rhombohedral ordered K0.5Li0.5MnF3 (R3) by r²SCAN+U -> formation energy -3.0 eV atom⁻¹